Simulation summary

[HSE06] Ti3Pd3Ge2Si (space group P-62m), (10-10) surface, 22.6 Å film: calculated electronic band gap = 0.0 eV
[SCAN+rVV10] Pd₄Ni, (001) thin film, roughly 9 Å in thickness, corresponding to a {100} face of the cubic parent: electronic DOS in a window of about ±0.2 eV centered on the Fermi energy = 1.004 states/eV per atom, spin polarisation of the electronic states near the Fermi level = -44.31 %, maximum site-projected spin moment = 1.073 Bohr magnetons
[PBEsol] KNaWO2F4 (space group P4/nmm), neutral O vacancy (site 1 of 2), 36-atom cell: max. displacement of host atoms = 0.922 Å
[HSE06] Ca₄Pt₃ (space group #166), (10-11) facet, film thickness 4.1 Å: calculated electronic band gap = 0.0 eV